DFT results

| crystal | case | method | remark | d_O-S [Å] | bond length between adsorbate O and surface Ti [Å] | height relative to the topmost heavy atom of the surface before adsorption [Å] |
|---|---|---|---|---|---|---|
| clean TiN(100) slab | O atom (in OS; bonded to S, and to Ti of the surface) of reacted SOCl2 (split into OS (on Ti) and 2 × Cl (on Ti)), areal coverage of 0.86 per square nanometer | r2SCAN+rVV10 | other products may be lower | 1.64 | 1.86 | 1.9 |